Computed values

Br5 In2 K3 (I4/mmm), -3.6% (100) biaxial strain, out-of-plane dimension fixed by r2SCAN meta-GGA → nearest-neighbor distance averaged over all atoms 3.181 Å, shortest In–neighbor distance in the first coordination shell 3.191 Å, distance from In to its farthest first-shell neighbor 3.248 Å
Ti2ScN (R-3m), on the lattice of Ti2GaN by r2SCAN meta-GGA → nearest-neighbor distance averaged over all atoms 2.241 Å, ⟨d⟩ from the Sc site to its 12 NNs 2.911 Å
Co1 Mn2 Ni3 W6 (P4mm), at the lattice parameters of Fe$_6$CoMn$_2$Ni$_3$ by DFT (PBEsol) → nearest-neighbor distance averaged over all atoms 2.454 Å, ⟨d⟩ from the W site to its 12 NNs 2.466 Å
ordered Ga$_{1.5}$Al$_{1.5}$N$_2$P (P3m1), ε = -4.5% along [11$\bar{2}$0], all other strain components zero by r2SCAN meta-GGA → nearest-neighbor distance averaged over all atoms 1.978 Å, shortest Ga–neighbor distance in the first coordination shell 1.957 Å, distance from Ga to its farthest first-shell neighbor 2.196 Å
Ag1 C2 K1 N2 (R$\bar{3}$m), ε = -3% along [1$\bar{1}$00], all other strain components zero by DFT (PBEsol) → nearest-neighbor distance averaged over all atoms 1.581 Å, shortest Ag–neighbor distance in the first coordination shell 2.004 Å, distance from Ag to its farthest first-shell neighbor 2.004 Å
B2 Nb3 (P4/mbm), +2.4% (001) biaxial strain, out-of-plane dimension fixed by r2SCAN meta-GGA → nearest-neighbor distance averaged over all atoms 2.267 Å, shortest Nb–neighbor distance in the first coordination shell 2.483 Å, distance from Nb to its farthest first-shell neighbor 2.859 Å
CrPd6In (P4/mmm), +1.5% uniaxial strain along [100], other dimensions held by DFT (PBEsol) → nearest-neighbor distance averaged over all atoms 2.720 Å, shortest Cr–neighbor distance in the first coordination shell 2.697 Å, distance from Cr to its farthest first-shell neighbor 2.779 Å
Ag2 Au4 Bi3 (C2/m), at the lattice parameters of Au$_4$Ag$_2$In$_3$ by DFT (PBEsol) → nearest-neighbor distance averaged over all atoms 2.767 Å, Bi-site bond distance averaged over the first neighbor shell 2.985 Å
PbHg5S6 (P3m1) by DFT (PBEsol) (remark: doubtful) → nearest-neighbor distance averaged over all atoms 2.565 Å, unit cell dimension c 21.21 Å
Pt2Ru2GeSi3 (Pm), on the lattice of Pt2Ni2GeSi3 by r2SCAN meta-GGA → nearest-neighbor distance averaged over all atoms 2.382 Å, ⟨d⟩ from the Ru site to its 10 NNs 2.584 Å
ditantalum pentoxide (C2/m), ε = +2.4% along [100], all other strain components zero by r2SCAN meta-GGA → nearest-neighbor distance averaged over all atoms 1.880 Å, shortest Ta–neighbor distance in the first coordination shell 1.852 Å, distance from Ta to its farthest first-shell neighbor 2.113 Å
Ni2 Ti1 (Immm), at the lattice parameters of VNi$_2$ by DFT (PBEsol) → nearest-neighbor distance averaged over all atoms 2.464 Å, ⟨d⟩ from the Ti site to its 12 NNs 2.501 Å
ordered Sn$_{0.5}$Ge$_{0.5}$Pb$_2$ (Cm), ε = -3% along [010], all other strain components zero by r2SCAN meta-GGA → nearest-neighbor distance averaged over all atoms 2.760 Å, shortest Sn–neighbor distance in the first coordination shell 2.638 Å, distance from Sn to its farthest first-shell neighbor 2.905 Å
Cu8 Sc1 Si8 U3 (I4mm), +4.5% (001) biaxial strain, out-of-plane dimension fixed by DFT (PBEsol) → nearest-neighbor distance averaged over all atoms 2.514 Å, shortest Cu–neighbor distance in the first coordination shell 2.316 Å, distance from Cu to its farthest first-shell neighbor 2.439 Å
PbMg7S6Se2 (P3m1), on the lattice of CdMg7S6Se2 by HSE06 hybrid DFT → nearest-neighbor distance averaged over all atoms 2.458 Å, ⟨d⟩ from the Pb site to its 4 NNs 2.789 Å
mercury monoxide (Pnma), at the lattice parameters of SnO by rev-vdW-DF2 (remark: doubtful) → nearest-neighbor distance averaged over all atoms 2.416 Å, ⟨d⟩ from the Hg site to its 3 NNs 2.508 Å
LaInS2 (R-3m), +3% biaxial strain in the (0001) plane, other dimensions held by HSE06 hybrid DFT → nearest-neighbor distance averaged over all atoms 3.043 Å, shortest S–neighbor distance in the first coordination shell 2.935 Å, distance from S to its farthest first-shell neighbor 3.365 Å
Ge4 Zr3 (Cmcm), +2% (100) biaxial strain, out-of-plane dimension fixed by r2SCAN meta-GGA → nearest-neighbor distance averaged over all atoms 2.753 Å, shortest Ge–neighbor distance in the first coordination shell 2.700 Å, distance from Ge to its farthest first-shell neighbor 3.038 Å
Mg1 S1 Se1 Sn1, nanosheet, isotropic in-plane strain of +2.25% by DFT (PBEsol) → nearest-neighbor distance averaged over all atoms 2.573 Å, thickness d from the bottommost to the topmost atom 4.626 Å, shortest Se–neighbor distance in the first coordination shell 2.766 Å, distance from Se to its farthest first-shell neighbor 2.766 Å
Ag3 Ge1 S4 (Pmn2$_1$), ε = +2% along [001], all other strain components zero by r2SCAN meta-GGA → nearest-neighbor distance averaged over all atoms 2.345 Å, shortest Ge–neighbor distance in the first coordination shell 2.236 Å, distance from Ge to its farthest first-shell neighbor 2.245 Å
Nb1 O8 Ti2 V1 (Cmm2), at the lattice parameters of VHf$_2$NbO$_8$ by r2SCAN meta-GGA → nearest-neighbor distance averaged over all atoms 1.931 Å, ⟨d⟩ from the Ti site to its 6 NNs 2.037 Å
Cd2 Ti1 Zn1 (P4/mmm), at the lattice parameters of TiZnIn$_2$ by DFT (PBEsol) → nearest-neighbor distance averaged over all atoms 2.935 Å, ⟨d⟩ from the Cd site to its 12 NNs 2.949 Å
Bi1 Ga1 O8 V2 (P$\bar{1}$), at the lattice parameters of InGaV$_2$O$_8$ by r2SCAN meta-GGA → nearest-neighbor distance averaged over all atoms 1.802 Å, ⟨d⟩ from the Bi site to its 6 NNs 2.323 Å
Lu3Cu3SeS5 (P31m), +4.5% shear strain between [1-100] and [11-20] by HSE06 hybrid DFT → nearest-neighbor distance averaged over all atoms 2.409 Å, shortest S–neighbor distance in the first coordination shell 2.300 Å, distance from S to its farthest first-shell neighbor 2.374 Å